When triclinic Y4AlGa3O12 [#2] is calculated with r²SCAN, the mixing enthalpy with respect to Pnma YGaO3 and Pnma YAlO3 is 4.496 meV atom⁻¹.